First-principles data

## amorphous HfO2 with 6.7 OH per nm², reaction C8H11O3Si* + H* → C8H12O3Si at a full inhibitor layer of trimethoxy(phenyl)silane (bound by SiPh(OMe)3 + H* → SiC8H11O2* + CH4O; 2.5 per nm²), 1.19 nm² cell
rev-vdW-DF2//r2SCAN+rVV10 results
remark: r2SCAN+rVV10 missed its lab check on layers' densities and losses; one patch of a glass that a learned potential made
reaction energy before product desorption: 0.72 eV
reaction energy with products at infinite separation: 1.86 eV
product desorption energy: 1.14 eV